DFT results

r2SCAN gives an O atom (bonded to 3 In and 1 Ga; 3.64 Å from the defect) at an O vacancy (charge +2; the missing O was bonded to 1 In, 1 Ga and 1 Zn; nearest metals Zn at 2.1 Å, In at 2.5 Å, Ga at 3.0 Å, Ga at 3.1 Å and Ga at 3.5 Å) in InGaZnO4 (amorphous, quench rate = 270 K/ps) (remark: not checked against measurements; a learned potential made the glass; without the cell's charged background, about 0.2 eV higher per unit of positive charge; with the core hole its sign may differ) an initial-state O 1s binding-energy shift (relative to its element's mean in the defect-free film) of 0.21 eV and an initial-state O 1s binding-energy shift (relative to the same atom without the defect) of 0.19 eV.

r2SCAN predicts that an O atom (bonded to 3 In; 1.68 Å from the defect) at an O vacancy holding two H (charge +2; as one H on metal and a hydroxyl; the missing O was bonded to 2 In, 1 Ga and 1 Zn; nearest metals In at 2.1 Å, Zn at 2.2 Å, In at 2.2 Å, Ga at 2.4 Å and Ga at 3.7 Å) in amorphous multicomponent oxide with In, Ga and Zn cations in a mole ratio of 10:1:1 (remark: not checked against measurements; a learned potential made the glass; without the cell's charged background, about 0.2 eV higher per unit of positive charge; with the core hole its sign may differ) has an initial-state O 1s binding-energy shift (relative to its element's mean in the defect-free film) of -0.14 eV and an initial-state O 1s binding-energy shift (relative to the same atom without the defect) of 0.17 eV.

r2SCAN predicts that an O atom (bonded to 3 Ga; 2.62 Å from the defect) at an O vacancy holding one H (charge +1; as H on metal; the missing O was bonded to 3 Ga; nearest metals Ga at 1.9 Å, Ga at 2.1 Å, Ga at 2.3 Å, In at 3.0 Å and Ga at 3.4 Å) in amorphous In-Ga oxide (In:Ga = 1:5) (remark: not checked against measurements; a learned potential made the glass; without the cell's charged background, about 0.2 eV higher per unit of positive charge; with the core hole its sign may differ) has an initial-state O 1s binding-energy shift (relative to its element's mean in the defect-free film) of 0.71 eV and an initial-state O 1s binding-energy shift (relative to the same atom without the defect) of 0.45 eV.

r2SCAN gives an O atom (bonded to 2 Ga and 1 Zn; 2.78 Å from the defect) at an O vacancy (charge +2; the missing O was bonded to 3 Ga; nearest metals Ga at 2.0 Å, Ga at 2.2 Å, Ga at 2.4 Å, Zn at 3.1 Å and Ga at 3.1 Å) in amorphous gallium zinc oxide with an atomic Ga:Zn ratio of 2:1 (remark: not checked against measurements; a learned potential made the glass; without the cell's charged background, about 0.2 eV higher per unit of positive charge; with the core hole its sign may differ) an initial-state O 1s binding-energy shift (relative to its element's mean in the defect-free film) of 0.02 eV and an initial-state O 1s binding-energy shift (relative to the same atom without the defect) of 0.10 eV.